Task: estimate the r2SCAN linear response result for FeF3 (R32) (transition: Néel).
Answer: Curie-Weiss temperature by linear response -594 K, magnon bandwidth by linear response 69 meV and magnon speed by linear response 23.5 km/s
As measured, FeF3 (rhombohedral, R-3c) has a Curie-Weiss temperature of -610 K (single crystal).

Task: estimate the r2SCAN linear response result for CoKO₂ (I-42d, No. 122) (transition: Néel).
Answer: Curie-Weiss temperature by linear response -1180 K, magnon bandwidth by linear response 197 meV and magnon speed by linear response 59.2 km/s